Calculated properties

Within r2SCAN, AlB2-type YB2 (P6/mmm) is found to have a net magnetization of 0.0 μB/atom. AgF2MnO4Sb (P21/c) was studied in r2SCAN+U, where its density equals 5.85 g/cm³ and its energy above the lowest-energy combination of other phases equals 14 meV per atom. GaNbO3 (C2/m) was studied in r2SCAN, where its density equals 4.84 g/cm³, its energy above the lowest-energy combination of other phases equals 68 meV per atom and its cohesive energy equals 5.87 eV per atom. Sr2PtPI (R3m) was studied in HSE06, where its calculated E_gap equals 0.0 eV. Within r2SCAN, Cu5NbO4 (P1) is found to have a volume per atom of 12 Å3/atom. Ba8O24Ta7 (P3m1) was studied in r2SCAN, where its volume per atom equals 14 Å3/atom. In experiments on LiAlH4 (P21/c), the formation enthalpy is -28.5 kcal/mol (298 K). Within r2SCAN, LiAlH4 (Pnma) is found to have an enthalpy of formation of -0.2 eV per atom. Al4GeC2 (Pnma) was studied in r2SCAN, where its volume per atom equals 15 Å3/atom. Mg4O9Ru2 (P-3c1) was studied in HSE06, where its calculated smallest direct gap equals 2.85 eV. Bi3Sb5Te3Se9 (P21/m) was studied in r2SCAN+rVV10, where its net magnetization equals 0.0 μB/atom. Within r2SCAN, NaAuHfO3 (C2/m) is found to have a volume per atom of 14 Å3/atom. Within r2SCAN, Ca3Mg2As2S2 (P21/m) is found to have a volume per atom of 23 Å3/atom. MnAuNbS4 (Imma) was studied in r2SCAN+rVV10, where its largest atomic magnetic moment equals 3.97 Bohr magnetons, its J_s equals 0.00 T, its Fermi-level spin polarization magnitude equals 0.00 % and its energy gain of the FM state over the most stable alternative spin configuration equals -4 meV per magnetic atom. MnN3VZn (C2221) was studied in r2SCAN, where its enthalpy of formation equals -0.7 eV per atom. H3HfMn3SiTi (R3m) was studied in PBEsol, where its bulk modulus equals 193 GPa. Ge2YZn4 (P63/mmc) was studied in r2SCAN, where its enthalpy of formation equals -0.3 eV per atom. Within r2SCAN+rVV10, MnSb2Se5 (P1) is found to have a net magnetization of 0.0 μB/atom. Within r2SCAN, TaZn (P63/mmc) is found to have a net magnetization of 0.0 μB/atom. CuO3Si (Pmma) (u: 9.4, double counting: following, bands: r2scan, kelvin: 600) was studied in r2SCAN+DMFT at 600 K with U = 9.4 eV, where its percentage of magnetic-ion-derived states at the poorer edge of the DMFT gap E_g, reported as 0 if E_g is zero or set by a wide band equals 51 %. Al4F22H8N2Rb3Ta (P1) was studied in HSE06, where its calculated smallest direct gap equals 6.39 eV, its density equals 3.28 g/cm³ and its energy above the lowest-energy combination of other phases equals 22 meV per atom. Mn3Pd (R-3m) was studied in r2SCAN, where its density equals 7.68 g/cm³, its energy above the lowest-energy combination of other phases equals 18 meV per atom, its cohesive energy equals 3.70 eV per atom and its total DOS at the Fermi energy equals 0.49 per eV per atom. LaSbTe3 (Pm) was studied in r2SCAN+rVV10, where its enthalpy of formation equals -1.0 eV per atom. Within r2SCAN+rVV10, GaMoO7Ta (P21/c) (spin-restricted) is found to have an enthalpy of formation of -2.4 eV per atom. SiY2 (P-62m) was studied in r2SCAN, where its net magnetization equals 0.7 μB/atom.